Computed values

Task: estimate the HSE06 hybrid DFT result for PtAg3 (P4/mmm, #123).
Answer: density of electronic states g(E) within roughly 0.2 eV on either side of the Fermi level 0.290 states/eV per atom and average vF 10.79 10⁵ m/s

Task: estimate the evGW0@r²SCAN result for SrCaAuAs (F-43m, #216) (using the SrCaAuSb cell parameters).
Answer: theoretical minimum direct energy gap 0.726 eV

Task: estimate the PBEsol+DMFT result for Cd2MnTe3 (P63mc) (remark: not the ground state).
Answer: maximum dynamically screened moment of a d shell in the paramagnetic state 4.844 μ_B and max. d-shell μ_inst 4.860 μ_B

Q: What does r2SCAN meta-GGA give for Zr2TaSi6 (C222, #21)?
A: The average volume per atom is 15.8 Å³/atom.

Task: estimate the r2SCAN meta-GGA result for WZ GaAs ([0001]–[11-20] shear strain: +4.5%).
Answer: strain-induced change in total energy 5.519 meV per atom and shear stress 1.724 GPa

Q: What does r²SCAN+D3(BJ) give for CdGa2SnO6 (P-3m1, #164) (remark: without LO-TO splitting)?
A: The highest optical phonon frequency at Γ is 803 cm^-1.

Task: estimate the optB88-vdW result for D022 VPt3 (I4/mmm) (-0.75% uniaxial strain along [110]).
Answer: density of electronic states g(E) within roughly 0.2 eV on either side of the Fermi level 0.923 states/eV per atom, average vF 3.157 10⁵ m/s, spin polarisation near the Fermi level 29.47 % and highest spin moment of any atom 0.660 μ_B
As measured, unstrained VPt3 (phase not stated) has an ordered moment of 1 μB (for V, 1.7 K, atomically ordered).

Task: estimate the GGA-PBEsol result for BiNbO4 (C2/c, #15) (biaxially strained by +2% in the (001) plane, cell otherwise fixed).
Answer: theoretical energy band gap 2.63 eV
Experiment gives unstrained BiNbO4 (phase not stated) a band gap of 2.6 eV.

Q: What does SevenNet-0 (machine-learned potential) give for Mg3N2 (P63/mmc) (-2.25% biaxial strain in the (0001) plane)?
A: The average volume per atom is 12.5 Å³/atom.

Q: What does vdW-DF2 give for Mg2Zn3CdSe2Te4 (C2, #5)?
A: The average volume per atom is 32.0 Å³/atom.

Task: estimate the GGA-PBEsol result for WAgGa (P4/nmm, #129).
Answer: density of electronic states g(E) within roughly 0.2 eV on either side of the Fermi level 0.306 states/eV per atom, VRH shear modulus G 56.58 GPa, VRH Young's modulus 151.2 GPa, C11 249.8 GPa, C12 129.3 GPa and C13 119.0 GPa

Q: What does r2SCAN meta-GGA give for CuAg (P-6m2, #187) (using the PdAg cell parameters)?
A: The nearest-neighbor distance averaged over all atoms is 2.817 Å and the average nearest-neighbor distance at the 12-coordinate Cu site is 2.828 Å.

Q: What does r2SCAN meta-GGA give for CoCuIn3 (P3m1, #156)?
A: The electrical resistivity at 300 K is 10.6 μΩ·cm.

Q: What does r2SCAN meta-GGA give for ordered In0.25Al0.75Sb (I-42m, #121)?
A: The average volume per atom is 30.8 Å³/atom.

Task: estimate the r²SCAN+D3(BJ) result for 3R-WS2 (R3m) (-1.2% biaxial strain in the (0001) plane).
Answer: strain-induced change in total energy 5.286 meV per atom and avg. in-plane stress (+ = tension) -3.908 GPa

Task: estimate the PET-OMAD-S (machine-learned potential) result for Ti6N (P-31m, #162) (remark: without LO-TO splitting).
Answer: highest optical phonon frequency at Γ 565 cm^-1

Q: What does rev-vdW-DF2 give for Bi2GeO5 (Cmc21, #36) (biaxially strained by +3% in the (001) plane, cell otherwise fixed)?
A: The theoretical minimum direct energy gap is 2.570 eV.
When Bi2GeO5 (orthorhombic, Cmc21) is measured, the optical gap is 3.35 eV (powder, nanostructure, from absorption edge near 370 nm, nanosheet microflowers, UV-vis diffuse reflectance).

Q: What does SCAN give for La2InNiB2N2 (P-4m2)?
A: The average volume per atom is 14.5 Å³/atom.

Q: What does DFT-LDA give for Li3Cu (Pmm2)?
A: The average volume per atom is 13.7 Å³/atom.

Q: What does optB86b-vdW give for Mg2Cd2ZnS5 (Imm2, #44) (remark: doubtful: it includes the strain energy of another functional's geometry)?
A: The formation energy from the elements is -1.08 eV per atom.

Q: What does rSCAN give for Cu3AuI4 (P-43m, #215)?
A: The mixing energy relative to CuI and AuI in the F-43m structure is 6.249 meV per atom.

Task: estimate the Stillinger-Weber (force field) result for Zn2Cd4SeTe5 (P3m1, #156) (+3% equibiaxial strain in (0001)).
Answer: strain-induced change in total energy 15.79 meV per atom and avg. in-plane stress (+ = tension) 2.649 GPa

Task: estimate the r2SCAN meta-GGA result for CuBiHfS4 (Imma, #74).
Answer: average electron effective mass 0.36 m₀

Task: estimate the optB88-vdW result for LaCoO3 (R-3c, #167).
Answer: density of electronic states g(E) within roughly 0.4 eV on either side of the Fermi level 0.572 states/eV per atom